DFT results

When tetragonal AuClCs₂Hg (space group #129) is calculated with r2SCAN+rVV10 shifted to the HSE06 gap, the refractive index at long wavelengths is 2.81, the electronic permittivity is 7.89, the refractive index at 589 nm is 2.86, the birefringence at long wavelengths is 0.367, the birefringence at 589 nm is 0.855 and the onset of direct absorption at 1 per μm is 1.32 eV.

We ran r2SCAN+rVV10 on MgHg2CdS4 (space group I-42m) and found that its mean Bader basin volume (Mg) is 6.4 Å³, its mean Bader basin volume (Hg) is 25.0 Å³, its mean Bader basin volume (Cd) is 20.4 Å³ and its mean Bader basin volume (S) is 30.0 Å³.

We ran DFT-r2SCAN on monoclinic Pd₄SnY (space group #12) and found that its permittivity at 633 nm (ε1) is -3.6 and its permittivity at 633 nm (ε2) is 16.

When triclinic MoN₂Na₄O₂ (space group #2) is calculated with r2SCAN shifted to the HSE06 gap, the refractive index at long wavelengths is 1.91, the electronic permittivity is 3.64, the refractive index at 589 nm is 1.97, the birefringence at long wavelengths is 0.253, the birefringence at 589 nm is 0.299 and the Abbe number is 19.

We ran DFT-r2SCAN on monoclinic AlSnZn₁₁ (space group #12) and found that its states at the Fermi level per eV per atom of its element (Zn 3d) is 0.007, its states at the Fermi level per eV per atom of its element (Al 3p) is 0.31, its states at the Fermi level per eV per atom of its element (Sn 5s) is 0.029 and its states at the Fermi level per eV per atom of its element (Sn 5p) is 0.29.

When Ag2GeO3 (space group P212121) is calculated with DFT-r2SCAN, the electron density of states mass is 0.57 m_e, the effective density of conduction states at 300 K is 1.1e+19 per cm³, the distance to the next conduction band is 1.77 eV, the hole mass is 1.7 m_e, the hole density of states mass is 2.5 m_e and the effective density of valence states at 300 K is 9.8e+19 per cm³.

When Mo4ZnAlC2 (space group P-6m2) is calculated with DFT-r2SCAN, the mean interband ε2 from 800 to 2500 nm is 28.

We ran DFT-r2SCAN on tetragonal F₂FrH (space group #140) and found that its field gradient Vzz (F) is 10.1 ×10²¹ V/m² and its field gradient's asymmetry (F) is 0.05.